IrH(PF$_{3}$)$_{4}$(ads) → IrH(PF$_{3}$)$_{3}$(ads) + PF$_{3}$(ads) on mixed-terminated (Al/Ir) IrAl(110); rev-vdW-DF2 (remark: this method missed its lab check; a lower path, on which other bonds change too, may exist); forward activation barrier from the adsorbed reactant: 0.86 eV; transition-state energy referenced to the vapor-phase reactant: 0.29 eV
bare Co(0001), reaction Zr(NMe2)4 → C8H23N4Zr* + H* (by C-H scission; Zr(NMe2)4 = tetrakis(dimethylamido)zirconium), 0.84 nm² cell, gas at 10 Pa; transition-state theory on rev-vdW-DF2//r2SCAN+rVV10 (remark: this method missed its lab check on sticking probabilities; crowded by its periodic images; with estimated vibrations); Arrhenius activation energy referenced to the adsorbed state at 250 °C: 0.56 eV; log10 of the first-order rate constant for reaction of the adsorbed species, in s⁻¹, at 250 °C: 7.8; log10 k$_{r}$ (reverse reaction, k$_{r}$ in s⁻¹) at 250 °C: 5.3; log10 of the reaction probability at 250 °C: 0.0
Mg$_{5}$Tl$_{2}$ (space group Ibam, no. 72), structure optimized with r2SCAN, axes chosen so that b > a > c; r2SCAN + Boltzmann transport with a constant mean free path (remark: this method missed its lab check; the bands' parts of the mean Hall coefficient nearly cancel, so unequal scattering could change even its sign); ordinary low-field Hall coefficient R$_{H}$ for B ∥ a at 295 K (negative for electrons): -1.81 ×10⁻¹⁰ m³/C; ordinary Hall effect (OHE) coefficient in a weak b-axis magnetic field at 295 K (negative for electrons): -0.918 ×10⁻¹⁰ m³/C; ordinary Hall coefficient R$_{0}$ in the low-field limit (T = 295 K, H ∥ c, negative for electrons): 1.72 ×10⁻¹⁰ m³/C; orientation-averaged normal Hall coefficient at 295 K (low field, negative for n-type conduction): -0.334 ×10⁻¹⁰ m³/C
CaPdCd (space group Pnma, no. 62), r2SCAN-relaxed structure, b < a < c; r2SCAN+SOC + Boltzmann transport with a constant mean free path (remark: the same calculation in r2SCAN missed its lab check); Hall carrier density at 295 K from the absolute value of the average Hall coefficient: 3.81 ×10²² cm⁻³; Hall mobility per nm of mean free path at 295 K: 1.04 cm2/V·s
the reaction 2 NiCp2(g) + SiCl4(g) + 4 H2(g) → Ni2Si(s) + 4 CpH(g) + 4 HCl(g); optB88-vdW//rev-vdW-DF2 (remark: this method missed its lab check, putting depositions too far uphill); electronic reaction energy ΔE$_{r}$: -0.17 eV; free energy change of the reaction at 200 °C, 1 bar of each gas: -0.94 eV; free energy change of the reaction at 300 °C, 1 bar of each gas: -1.17 eV; free energy change of the reaction at 400 °C, 1 bar of each gas: -1.37 eV
bare Pt(111) surface, reaction MoO2Cl2 → MoO2Cl* + Cl* at a full inhibitor layer of ethanol (bound by EtOH → C2H5O* + ½ H2; 4.2 per nm²), less one molecule per cell,, A = 1.67 nm², P = 10 Pa; transition-state theory on rev-vdW-DF2//r2SCAN+rVV10 (remark: not checked against measurements; a lower path may exist; from a constrained structure, not a true saddle; the product can fall back, so it assumes a further step that takes 1 s; the top may be a constrained point on the way into the layer; with estimated vibrations); log10 of the net rate per site in s⁻¹ at 250 °C, ignoring competing reactions: -6.1; log10 of the net rate per site in s⁻¹ at 400 °C, ignoring competing reactions: -7.7; log10 of the net rate per site in s⁻¹ at 550 °C, ignoring competing reactions: -8.6
Si$_{0.5}$Ge$_{0.5}$(100)-(2×1), each dimer atom carrying one H, after 1.6 HF per nm² have adsorbed, removal of one surface atom as GeH2(g), 1.23 nm² surface cell; r2SCAN+rVV10 (remark: not checked against measurements; a rebuilt layer, which a real surface needn't reach; an upper bound; one random arrangement of the alloy); removal energy at the easiest site found, with any ligands taken from the surface: 4.15 eV
shorted metal-ferroelectric-metal structure of Pca2_1 Hf$_{0.5}$Zr$_{0.5}$O$_{2}$(001) with W(110) as top and bottom electrodes, 8 cation planes thick, ordered alloy, bcc W strained to fit the film, abrupt single-domain model, polarization counted from cubic fluorite, with Nb in place of all the outermost cations and 1/2 O added for each outermost cation at its top interface; TASK on r2SCAN+rVV10 geometries (remark: not checked against measurements; such voltages were far off in lab checks, mostly with the wrong sign); (φ$_{n}$^top − φ$_{n}$^bottom)/e at zero displacement field: -0.11 V
amorphous In-Zn mixed oxide with a molar In-to-Zn ratio of 1:3, O atom (bonded to 1 In and 3 Zn at 1.99 to 2.07 Å), defect-free, melt-quenched sample 1; LAK on r2SCAN geometries (remark: such values missed their lab check; a learned potential made the glass); ¹⁷O quadrupole coupling constant (C_Q): -2.69 MHz
SiH$_{2}$Cl$_{2}$ adsorbed on an amorphous SiO$_{2}$ surface with 2.1 –OTMS and 2.1 OH per nm², molecularly adsorbed at 0.69 per nm²; r2SCAN+rVV10 (remark: not checked against measurements; distant slab atoms move, so it may depend on the cell's size; one small patch, and a learned potential made the glass; the surface is metastable, as it has a lower form); E$_{slab}$+ads − E$_{slab}$ − E$_{ads}$,free: -0.47 eV
gaseous Co(CO)(NO)(PH3), name: carbonyl(nitrosyl)(phosphine)cobalt; ωB97M-V//ωB97X-D3(BJ) (remark: not checked against measurements; spin-contaminated); adiabatic IE: 6.70 eV; vertical electron affinity EA_v: 0.54 eV; EA_ad: 0.95 eV
reaction SiF* + H* → HF* + Si* on Ni/Si-terminated NiSi(010) (axes b < a < c); rev-vdW-DF2 (remark: this method missed its lab check); activation energy E$_{a}$ (reference: reactants adsorbed separately): 2.26 eV